Formula  Symmetry  Case  Functional  AMSET peak σS² along the most favorable axis divided by σS² along the least favorable axis at equal p-type doping and 600 K  Figure of merit zT at 600 K and optimal hole doping, using an assumed value of κl  Hole deformation potential [eV]  Optical dielectric constant (AMSET input)
Ge2SeS  Pmc21  temperature: 600, carriers: holes, doping: 19  DFT (r2SCAN)  3.1  0.57  2.8  11.8